r2SCAN+rVV10 predicts that wurtzite GaN containing 8.33 at.% lanthanum relative to total cations ((0001) film, equibiaxial strain -3%, one SQS realization, cell contents Ga44La4N48) has a mean Born effective charge of Ga (perpendicular to c) of 2.63 e, a mean Born effective charge of Ga (along c) of 2.80 e, a mean Born effective charge of La (perpendicular to c) of 3.91 e, a mean Born effective charge of La (along c) of 4.15 e, a mean Born effective charge of N (perpendicular to c) of -2.73 e and a mean Born effective charge of N (along c) of -2.92 e. HSE06 ΔSCF on r2SCAN geometries gives a Ga atom (with a share of the trapped electrons; neighbours O at 1.88 and 1.88 Å; nearest metal Zn at 2.49 Å; 1.68 Å from the defect) at an O vacancy (charge 0; the missing O was bonded to 1 In, 1 Ga and 2 Zn; nearest metals Ga at 1.7 Å, Zn at 1.7 Å, In at 2.6 Å, Zn at 2.8 Å and Ga at 3.7 Å) in a-InGaZnO4 obtained at a quenching rate of 3 K ps⁻¹ (remark: not checked against measurements; a learned potential made the glass) a core-level Ga 2p binding-energy shift (relative to its element's mean in the defect-free film) of 0.02 eV. a collision-limit estimate on ωB97M-V//PBE0-D3(BJ) predicts that the gas-phase reaction WF6 → WF5 + F (remark: not checked against measurements; may be wrong, to judge by measurements) has a log10 of an upper bound on the high-pressure rate constant in s⁻¹ (200 °C) of -33.5, a log10 of an upper bound on the high-pressure rate constant in s⁻¹ (300 °C) of -24.4 and a log10 of an upper bound on the high-pressure rate constant in s⁻¹ (400 °C) of -18.0. DLPNO-CCSD(T)/CBS//B3LYP-D4 plus ωB97M-V/SMD solvation gives the aqueous oxidation of the Si-Si bond of SiH2(OH)-SiF3 (a cluster model of silicon) by H2O2 (3 further explicit waters, etchant at 1 mol/L, multistep oxidation) (remark: this method missed its lab check; the change with temperature is unreliable) a log10 of the Eyring rate per bond in s⁻¹ (80 °C, 1 mol/L of etchant) of 3.1. one-shot HSE06 on r2SCAN+rVV10 orbitals and geometries predicts that a free-standing (111) slab of polar orthorhombic (Pca21) ZrO2 with 6 cation layers (polar c axis, 1×2 supercell, 2 OH⁻ adsorbed on the positive surface and as many H⁺ on the negative surface per 92 Å² cell) (remark: this method missed its lab check; sensitive to the arrangement of H; the k-mesh can miss a band edge) has an ionisation energy (from the bulk band edge, polarization's positive face) of 7.45 eV and an ionisation energy (from the bulk band edge, polarization's negative face) of 7.19 eV. r2SCAN+rVV10 gives the etch step (*N)2SiF2 + HF(g) + NH3(g) → (*N)SiF3 + *NH + NH3(g) (HF breaking the Si-N back bond, with NH3 as the proton's relay; once the site has reacted with 1 HF; the site also has a dative bond to *NH2) on (0001)-oriented β-Si3N4 covered by OH and NH species at respective areal densities of 6.0 and 6.0 per nm² (1.50 nm² supercell) (remark: the surface is metastable, as it has a lower form) a change in the cell's outward dipole (after the step, with any gaseous product gone, from the surface before the step) of 0.16 e Å. HSE06 on r2SCAN geometries gives an In atom (bonded to 5 O; 3.41 Å from the defect) at an O vacancy holding two H (charge 0; as two H on metals; the missing O was bonded to 4 In; nearest metals In at 2.1 Å, In at 2.2 Å, In at 2.2 Å, In at 2.3 Å and Zn at 3.5 Å) in a-InZnO (In:Zn = 1:1) (remark: such values missed their lab check, which had only other elements; a learned potential made the glass) a quadrupole coupling C_Q of ¹¹⁵In of -201 MHz. r2SCAN+rVV10 predicts that WCl5 adsorbed on bare cubic TaN(100), distorted (coverage 0.65 per nm², intact) (remark: the program warned about an electronic state; the thin slab distorts; the surface is metastable, as it has a lower form) has a shortest bond from adsorbate W to surface Ta of 2.70 Å, a shortest bond from adsorbate Cl to surface Ta of 2.41 Å, a shortest bond from adsorbate W to surface N of 2.18 Å and a largest change in W-Cl bond length on adsorption of 0.283 Å. r2SCAN+rVV10 predicts that a free-standing (-111) film of 6 cation layers cut from monoclinic (P21/c) HfO2 (bare, doped with 1 Nb for Hf and 1 N for O per 44 Å² cell, dopants in the outermost cation layer) (remark: not checked against measurements) has a solution energy (taking up monoclinic NbON and giving off monoclinic HfO2) of 0.072 eV per Nb and a change on doping in the vacuum-level step (face near the dopants minus far face) of -0.22 eV. r2SCAN gives interstitial H in a stack of monoclinic HfO2(010) between W(110) electrodes (10.2 Å from the electrode's outer plane at interface 2, in the monoclinic HfO2, 9.4×10¹³ per cm²) (remark: one site in one model; only one void was searched; not checked against measurements) a formation energy at the electrode's Fermi level (against H2 molecules) of 1.41 eV. PBEsol on r2SCAN geometries predicts that a neutral single vacancy in Ta (elemental tantalum) (Im-3m, cubic) (remark: not checked against measurements) has a formation energy of 3.27 eV. HSE06 on r2SCAN geometries gives one impact of a neutral 5 eV Cl atom on fluorinated monoclinic HfO2(-111) surface with 18.3 F atoms per nm² (incident along the normal, on a line that passes 1.14 Å from F 1.0 Å above the top and 1.30 Å from Hf 0.5 Å below the top, slab at 0 K, at the moment of the greatest force on the projectile) (remark: not checked against measurements; one trajectory, not a mean) a potential energy (relative to the slab at rest and the projectile far away) of 1.55 eV. RPBE + defect scattering theory predicts that interstitial Rh in RhAl (Pm-3m) (remark: not checked against measurements; a host atom left its site as it relaxed) has a residual resistivity in the dilute limit of 43.6 μΩ cm per at.%. ωB97X-D3(BJ) predicts that the transition state of the gas-phase abstraction Al(CH3CH(CH3)O)(CH3)2 + CH3 → Al(CH3CH(CH2)O)(CH3)2 + CH4 (doublet-state reaction) has a magnitude of the imaginary frequency of 1822 cm-1, a total Hirshfeld charge on the first reactant's atoms of -0.02 e and a net spin population on the first reactant's atoms of 0.52. ωB97M-V//ωB97X-D3(BJ) predicts that the gas-phase ion-pair formation e⁻ + ZnEt(OiPr) → Zn(OiPr)⁻ + C2H5⁺ + e⁻ (remark: not checked against measurements) has a thermochemical threshold energy at 0 K of 9.23 eV. r2SCAN+rVV10 predicts that the reaction [C4H9O3P]H* + HfCp2Me2 → [C4H9O3P]Hf(C5H5)2Me* + CH4 (HfCp2Me2 = bis(cyclopentadienyl)dimethylhafnium) at a full inhibitor layer of butylphosphonic acid (bound by BuPO3H2 + OH* → PC4H10O3* + H2O; 3.4 per nm²), less one molecule per cell, on amorphous SiO2 with 4.1 OH per nm² (1.45 nm² cell) (remark: not checked against measurements; one patch of a glass that a learned potential made; the slab has a lower form) has a transition-state energy (relative to the separated reactants) of -0.14 eV, an activation barrier (from the adsorbed state) of 0.66 eV, a reaction energy (from the separated reactants to the adsorbed products) of -2.87 eV and a reaction energy (from the separated reactants to the separated products) of -2.59 eV. r2SCAN gives tungsten at a substitutional site in diamond (carbon) (remark: the spin is unsure) a unpaired electrons (charge +2) of 0.0, a unpaired electrons (charge +1) of 1, a unpaired electrons (charge 0) of 2, a unpaired electrons (charge -1) of 1, a local moment on the W atom (charge +1, in its PAW sphere) of 0.83 μB and a local moment on the W atom (charge 0, in its PAW sphere) of 1.61 μB. ωB97M-V/SMD//B3LYP-D4 gives the aqueous cleavage of the Al-O bond of Al(OH)F(H2O)-OAl(OH)2(H2O) (a cluster model of Al2O3) by HF2⁻ (3 further explicit waters, etchant at 1 mol/L, a path on which the metal first binds the new group) (remark: this method missed its lab check; the change with temperature is unreliable; the metal has fewer neighbors than in many solids, so may react far more easily than its film; the metal may hold too few waters; ωB97M-V's barriers on metals are below measured ones; forms with a further bridge, which can be much lower, were left out) a Gibbs energy barrier at 80 °C (largest rise from the reactants or any minimum reached first) of 42.0 kJ/mol and a log10 of the Eyring rate per bond in s⁻¹ (80 °C, 1 mol/L of etchant) of 6.7. B3LYP-D4/C-PCM with no outer waters predicts that [PtCl3(OH)2(H2O)]− in water (six-coordinate octahedral, total spin 0) (remark: a species may have a lower form) has a O-H bond length of the most positive H of 0.976 Å, a zero-point energy of 148.1 kJ/mol and a coordination number of Pt of 6. RPBE on rescaled rev-vdW-DF2 geometries gives a layer of atomic F on the stepped Mo(321) surface (5.4 F atoms/nm²) (remark: the same calculation in rev-vdW-DF2 missed its lab check on pure metals) a mean adsorption energy per F atom (F taken from gaseous HF minus ½ H2, negative if exothermic) of -1.66 eV. ωB97M-V//r2SCAN+rVV10 predicts that the reaction O-H* + SiMe2(NMe2)2 → O-SiMe2(NMe2)* + HNMe2 (first ligand exchange) on α-Al2O3(0001), hydroxylated, 15.3 bridging OH groups/nm² (surface cell area 1.37 nm²) (remark: r2SCAN+rVV10 missed its lab check on barriers) has an activation barrier (from the adsorbed state) of 1.93 eV, a transition-state energy (relative to the separated reactants) of 1.03 eV, a reverse barrier (from the adsorbed products) of 2.53 eV and an overall barrier (largest rise from any state to a later one, desorption included) of 1.93 eV. PBE0-D3(BJ) predicts that the gas-phase reaction V(NHMe)4 → VH(NHMe)3 + HN=CH2 has a magnitude of the transition state's imaginary frequency of 255 cm-1, a C-H distance in the transition state (breaking bond) of 2.346 Å, a V-N distance in the transition state (breaking bond) of 2.347 Å and a V-H distance in the transition state (forming bond) of 1.687 Å. B3LYP-D4/C-PCM with 12 explicit outer waters predicts that aqueous [Zn(C3H5NO2S)(H2O)2] (trigonal bipyramidal, singlet, ligand bound by 1 amine N, 1 carboxyl O and 1 thiol S; ligand, in any protonation state: L-cysteinate) has a mean bond length from Zn to the ligand's carboxyl O of 2.147 Å, a mean bond length from Zn to the ligand's amine N of 2.171 Å, a mean bond length from Zn to the ligand's thiol S of 2.350 Å, a mean bond length from Zn to water of 2.095 Å, a number of hydrogen bonds donated to the outer waters of 5 and a number of hydrogen bonds accepted from the outer waters of 7. PBEsol ΔSCF on r2SCAN+rVV10 geometries predicts that a C atom (in C2H2; bonded to H and C, and to Si of the surface; one of 2 alike) of reacted C2H2 (inserted into a surface Si-Si bond) on H–Si(100)(2×1) with one Si–H bond per dimer atom (0.85 nm⁻² coverage) (remark: not checked against measurements; other products may be lower; less sure, as electrons probably drifted into a level that the hole pulls down) has a core-level C 1s binding-energy shift (relative to C bonded to H and C in gaseous C2H2) of -2.93 eV.